Simulation summary

According to LDA, Pd5AgTe (P4/mmm) has a DOS within ~0.2 eV of EF of 0.497 states/eV per atom.
According to vdW-DF-C09, LaAlGe (No. 191) has a DOS within ~0.2 eV of EF of 0.337 states/eV per atom.
According to HSE, Pb7Sn3 (No. 12) (on the lattice of In7Sn3) (remark: doubtful) has a DOS within ~0.2 eV of EF of 0.400 states/eV per atom.
According to LDA, EuAg2Zn2 (No. 139) has a DOS within ~0.2 eV of EF of 0.849 states/eV per atom, a degree of spin polarisation around EF of 40.64 % and a largest local spin magnetic moment μ_spin of 6.685 μ_B.